Calculated properties

compound, space group, case, theory, remark, Si-29 contact hyperfine constant [MHz], silicon-29 dipolar hyperfine coupling constant (A∥ − A_iso)/2 [MHz]
diamond cubic silicon, "Fd-3m, no. 227", "substitutional Pt dopant, charge +1, spin 1/2, about C3v symmetry, nucleus: Si with 4 Si at 2.35 to 2.36 Å, 3.8 Å from the atom with the most spin, mean of 3 alike", r²SCAN on HSE06 geometries, the isotropic part lacks core polarization, -19.9, -4.07